Computed values

PBEsol gives BaIrGa₂ (R3̄m, #166) a minimum optical phonon frequency ω_min at the Γ point (imaginary modes negative) of 62.25 1/cm, a phonon-limited basal-plane resistivity at 300 K of 26.26 μΩ·cm, a phonon resistivity ρ_ph parallel to c at T = 300 K of 124.8 μΩ·cm, a λ of 0.801 and an average distance an electron travels between collisions at 300 K of 3.379 nm.
r²SCAN predicts that Si₅C₃ (R3m, #160) has a minimum optical phonon frequency ω_min at the Γ point (imaginary modes negative) of 107.6 1/cm.
r²SCAN predicts that TaNb₃AsBi₃ (Pmm2, #25) (-1.2% [010] uniaxial strain) has a minimum optical phonon frequency ω_min at the Γ point (imaginary modes negative) of 41.44 1/cm.
PET-OMAD-S (machine-learned potential) predicts that In2Al2P3As (P-4m2) has a minimum optical phonon frequency ω_min at the Γ point (imaginary modes negative) of 49.66 1/cm.
PBEsol predicts that Tl₂Te₅ (I4/m, #87) has a minimum optical phonon frequency ω_min at the Γ point (imaginary modes negative) of 13.44 1/cm.
HSE06 predicts that B2 NiMn (-1.6% [110] uniaxial strain) has a minimum optical phonon frequency ω_min at the Γ point (imaginary modes negative) of 250.3 1/cm.
PET-OMAD-S (machine-learned potential) predicts that Ti₃MoIr₂ (Cmmm, #65) has a minimum optical phonon frequency ω_min at the Γ point (imaginary modes negative) of 106.8 1/cm.
PET-OMat-S (machine-learned potential) predicts that V₃W₂ (I4/mmm, #139) has a minimum optical phonon frequency ω_min at the Γ point (imaginary modes negative) of 83.00 1/cm.
r²SCAN gives Li4RaSb2 (R-3m) (+0.5% biaxial strain in the (0001) plane) a minimum optical phonon frequency ω_min at the Γ point (imaginary modes negative) of 60.05 1/cm.
PBEsol predicts that MgHgSi₂P₄ (I4̄, #82) has a minimum optical phonon frequency ω_min at the Γ point (imaginary modes negative) of 64.43 1/cm, an average ε_∞ of 11.21, an average κ_L at 300 K of 6.325 W m-1 K-1, a 300 K lattice thermal conductivity (LTC) transverse to the c axis of 6.613 W m-1 K-1, a c-axis component of the lattice thermal conductivity tensor at 300 K of 5.747 W m-1 K-1 and an average lattice thermal conductivity of the isotopically pure crystal at 300 K of 6.393 W m-1 K-1.
PET-OMAD-S (machine-learned potential) predicts that CaIn2Ga2 (P-3m1) has a minimum optical phonon frequency ω_min at the Γ point (imaginary modes negative) of 37.37 1/cm.
MACE-MPA-0 (machine-learned potential) predicts that YAlO₂S (P4mm, #99) (in the BiAlO₂S lattice) has a minimum optical phonon frequency ω_min at the Γ point (imaginary modes negative) of 189.3 1/cm.
PET-OMat-S (machine-learned potential) predicts that MoAl₂Cu (P4/mmm, #123) has a minimum optical phonon frequency ω_min at the Γ point (imaginary modes negative) of 103.2 1/cm.
MACE-MPA-0 (machine-learned potential) gives Hg₆SSe₂Te₃ (Pm, #6) a minimum optical phonon frequency ω_min at the Γ point (imaginary modes negative) of 19.44 1/cm.
SevenNet-0 (machine-learned potential) predicts that Zr4GaC2S (P-6m2) has a minimum optical phonon frequency ω_min at the Γ point (imaginary modes negative) of 59.27 1/cm.
LDA gives RbKBr₂ (Fm3̄m, #225) a minimum optical phonon frequency ω_min at the Γ point (imaginary modes negative) of 92.21 1/cm, an average ε_∞ of 3.156, a long-wavelength refractive index n_∞ averaged over polarisation directions of 1.776 and a birefringence Δn (n_e − n_o) of 0.000.